Au₃Tl₂InO₆ (#12) | GGA-PBEsol | average volume per atom 15.7 Å³ per atom